GaP, point defect Crᵢ, lowest-energy structure on the migration pathway | HSE06 (remark: not checked against measurements) | triply degenerate eigenvalue of the elastic dipole tensor (q = +1, EF = Ev, > 0 for dilatation of the crystal): 7.0 eV
zinc-blende AlAs (F-43m), Te on As's site, in its lowest form at each charge | r2SCAN (remark: not checked against measurements) | triply degenerate eigenvalue of the elastic dipole tensor (q = +1, EF = Ev, > 0 for dilatation of the crystal): 5.5 eV